rev-vdW-DF2 run on elementary step CH3F* + * → CH3* + F* on NiAl(100) with Al termination (remark: a structure isn't fully relaxed; the program warned about an electronic state) finished: C-F separation at the saddle point for the dissociating bond = 1.82 Å, magnitude of the imaginary frequency at the transition state in the rigid-slab approximation = 392 1/cm, net Bader charge on the adsorbate in the activated complex = -0.49 e, ΔE_ZPE‡ for the forward reaction = -0.10 eV
rev-vdW-DF2 run on adsorbed CCCC(CF2)O → adsorbed CCCC(CF)O + adsorbed F on θ-CuAl2(101) with Al/Cu termination finished: C-F separation at the saddle point for the dissociating bond = 1.77 Å, magnitude of the imaginary frequency at the transition state in the rigid-slab approximation = 97 1/cm, net Bader charge on the adsorbate in the activated complex = -3.17 e, ΔE_ZPE‡ for the forward reaction = -0.08 eV